Calculated properties

When NaBaB5O9 in P2_1/c is calculated with r²SCAN shifted to the HSE06 gap, the n(589 nm) nearly ⊥ ab is 1.57, the refractive index for 589 nm light polarised at an angle of 3° to the a-axis is 1.61 and the n_b(589 nm) is 1.61.
We ran r²SCAN shifted to the HSE06 gap on K2Zn3F8 in C2/m and found that its refractive index for 589 nm light polarised at an angle of 9° to the a-axis is 1.42, its n(589 nm) nearly ⊥ ab is 1.43 and its n_b(589 nm) is 1.43.
When Ca2MnAl2Si3O12(OH) in P21/m is calculated with r²SCAN+U shifted to the HSE06 gap, the refractive index at 9° from [001] at a wavelength of 589 nm is 1.72, the n_b(589 nm) is 1.72 and the refractive index at 589 nm for light polarized almost perpendicular to the bc plane is 1.79.
When ordered K0.5Na0.5PbBr3 in R3 is calculated with r²SCAN+rVV10 shifted to the HSE06 gap, the ordinary index n_o at 589 nm (E ⊥ c) is 2.10 and the c-axis refractive index at 589 nm is 2.09.
We ran r²SCAN+rVV10 shifted to the HSE06 gap on KCaScCl6 in P-31c and found that its ordinary index n_o at 589 nm (E ⊥ c) is 1.69 and its c-axis refractive index at 589 nm is 1.68.
When Na2Co(PO4)F in Pbcn is calculated with r²SCAN+U shifted to the HSE06 gap, the refractive index n_a at 589 nm is 1.59, the n_b(589 nm) is 1.59 and the c-axis refractive index at 589 nm is 1.60.
We ran r²SCAN shifted to the HSE06 gap on Na2Cu5Si4O14 in P-1 and found that its refractive index at 589 nm for light polarized at 28° to b is 1.65, its refractive index at 589 nm for light polarized at 63° to b is 1.81 and its refractive index for 589 nm light polarised at an angle of 40° to the a-axis is 1.82.
When MnP4 in Cc is calculated with r²SCAN shifted to the HSE06 gap, the refractive index for 589 nm light polarised at an angle of 31° to the a-axis is 4.16, the n_b(589 nm) is 4.26 and the refractive index at 35° from [001] at a wavelength of 589 nm is 4.53.